First-principles data

1. MoRu2Al [Fm-3m]: LDA lowest q = 0 optical phonon frequency ν_opt (minus sign if imaginary) 152.5 cm⁻¹
2. HgZn3SeSTe2 [P3m1, no. 156]: Stillinger-Weber (force field) lowest q = 0 optical phonon frequency ν_opt (minus sign if imaginary) 37.18 cm⁻¹